When an N vacancy near the pseudomorphic Al₀.₅Ga₀.₅N/GaN(0001) interface (6.0 Å into the Al0.5Ga0.5N from interface 1, the Ga face, (0001), of GaN against Al0.5Ga0.5N, at a site bonded to 2 Al + 2 Ga) is calculated with r²SCAN (remark: one site in one model; a metastable level in HSE06; the same calculation in HSE06 missed its lab check), the trap energy E_T − E_V for the +3/+2 transition, with respect to the GaN valence band is 0.20 eV and the trap energy E_T − E_V for the +2/+1 transition, with respect to the GaN valence band is 0.07 eV.